Simulation summary

GeSe2 (space group Pa-3), (110) surface, 7.2 Å film by DFT-PBEsol -> avg. NN distance r_NN 2.433 Å, height difference between the highest and lowest nuclei in the film 6.346 Å, minimum distance between any two atoms 2.329 Å
gamma-MoNi3, (100) surface plane, 6.4 Å thick film by DFT-PBE -> avg. NN distance r_NN 2.489 Å, height difference between the highest and lowest nuclei in the film 4.183 Å, minimum distance between any two atoms 2.474 Å
B4N2PAs (space group P3m1), (11-20) surface, 4.4 Å film by DFT-PBE -> avg. NN distance r_NN 1.610 Å, height difference between the highest and lowest nuclei in the film 3.814 Å, minimum distance between any two atoms 1.429 Å
TiN, (001) surface plane, 8.5 Å thick film by DFT-PBE -> avg. NN distance r_NN 2.047 Å, height difference between the highest and lowest nuclei in the film 6.462 Å, minimum distance between any two atoms 1.974 Å
LuTlPI (space group R3m), freestanding sheet, 1 ML by rev-vdW-DF2 -> avg. NN distance r_NN 2.861 Å, thickness d from the bottommost to the topmost atom 5.199 Å, cell length a 4.050 Å
GeSc2Se2Te2 (space group Imm2), (010) surface plane, 8.7 Å thick film by DFT-PBE -> avg. NN distance r_NN 2.682 Å, height difference between the highest and lowest nuclei in the film 6.398 Å, minimum distance between any two atoms 2.592 Å
TiPd2Ag (space group Pmmn), (100) surface plane, 4.6 Å thick film by DFT-PBE -> avg. NN distance r_NN 2.534 Å, height difference between the highest and lowest nuclei in the film 2.743 Å, minimum distance between any two atoms 2.438 Å
MgCdZnO3 (space group P3m1), (11-20) surface plane, 7.7 Å thick film by DFT-PBEsol -> avg. NN distance r_NN 1.977 Å, height difference between the highest and lowest nuclei in the film 6.560 Å, minimum distance between any two atoms 1.854 Å
Pb2SSe (space group P4/mmm), (110) surface, 6.0 Å film by DFT (LDA) -> avg. NN distance r_NN 2.691 Å, height difference between the highest and lowest nuclei in the film 2.919 Å, minimum distance between any two atoms 2.632 Å
Pt2AuAg (space group C2/m), (010) surface plane, 5.6 Å thick film by DFT-PBEsol -> avg. NN distance r_NN 2.699 Å, height difference between the highest and lowest nuclei in the film 4.385 Å, minimum distance between any two atoms 2.656 Å
NaSb (space group P21/c), (001) surface, 11.0 Å film by DFT (r2SCAN) -> avg. NN distance r_NN 3.032 Å, height difference between the highest and lowest nuclei in the film 9.630 Å, minimum distance between any two atoms 2.864 Å
Mg3Au (space group P63/mmc), (0001) surface, 17.0 Å film by DFT-PBE -> avg. NN distance r_NN 2.767 Å, height difference between the highest and lowest nuclei in the film 15.55 Å, minimum distance between any two atoms 2.721 Å